Calculated properties

silica (SiO₂) (C2/c), uniaxially strained by -0.75% along [100]; Tersoff (force field); strain energy per atom 0.194 meV per atom; uniaxial stress (tension positive) -0.508 GPa
SnGeSiS₆ (Cc), (001) biaxial strain, ε = -2%; PBE; V/N 25.1 Å3/atom
LiNbS3 (R3c), +1.5% biaxial strain in the (0001) plane; mBJ; direction-averaged hole mass m_h (harmonic mean) 0.975 m_0
Cu₂ScAlO₄ (P3̄m1); AM05 (remark: doubtful); direction-averaged hole mass m_h (harmonic mean) 2.055 m_0